Calculations on the SiOCl + Cl⁻ channel of DEA to gaseous SiOCl2 with r2SCAN-D4//ωB97X-D3(BJ) (remark: not checked against measurements) yield a thermodynamic energy threshold E_thr at 0 K of 0.67 eV.